Computed values

| Formula | Space group | Functional | Result |
|---|---|---|---|
| Ca8Fe5Al3O20 | P1, No. 1 | r²SCAN+U | ∂Eg/∂p -25.2 meV/GPa; calculated band gap volume deformation potential 3.60 eV; calculated V(∂Eg^dir/∂V) 3.61 eV; logarithmic volume derivative of the magnetic moment 0.04; incompressibility K 143 GPa |
| ZnGeN2 | I-42d, No. 122 | DFT (r2SCAN) | ∂Eg/∂p 31.3 meV/GPa; calculated band gap volume deformation potential -5.87 eV; calculated V(∂Eg^dir/∂V) -5.87 eV; incompressibility K 188 GPa |